| crystal | space group | theory | result | lab value |
|---|---|---|---|---|
| Ti2GaN | P63/mmc | PBEsol | ρ 5.88 g cm⁻³; energy above the convex hull of competing phases -55 meV per atom; density of states at the Fermi level 0.41 per eV per atom | density = 5.75 g/cm³ (hexagonal, from lattice parameters) |
| monoclinic Li3Nb12O31 | Pm, no. 6 | r2SCAN | ρ 4.60 g cm⁻³; energy above the convex hull of competing phases 78 meV per atom; cohesive energy 6.48 eV per atom | - |
| orthorhombic AlSbCl8 | Cmcm, no. 63 | r2SCAN+rVV10 | ρ 2.62 g cm⁻³; energy above the convex hull of competing phases 33 meV per atom; cohesive energy 2.96 eV per atom | - |
| tetragonal AgCuCdSnS4 | I-4, no. 82 | r2SCAN | ρ 4.84 g cm⁻³; energy above the convex hull of competing phases 5 meV per atom; cohesive energy 3.36 eV per atom | - |
| fergusonite dysprosium niobate | - | r2SCAN0 | ρ 7.33 g cm⁻³; energy above the convex hull of competing phases -122 meV per atom | - |
| orthorhombic KU2P3O14 | Pbcn, no. 60 | r2SCAN | ρ 4.41 g cm⁻³; energy above the convex hull of competing phases -36 meV per atom; cohesive energy 5.87 eV per atom | - |
| rhombohedral ordered Cs0.5K0.5ClO4 | R-3m, no. 166 | r2SCAN | ρ 2.99 g cm⁻³; energy above the convex hull of competing phases 21 meV per atom; cohesive energy 2.98 eV per atom | - |
| Y2O2Se | P-3m1 | r2SCAN | ρ 5.54 g cm⁻³; energy above the convex hull of competing phases -86 meV per atom; cohesive energy 6.70 eV per atom | - |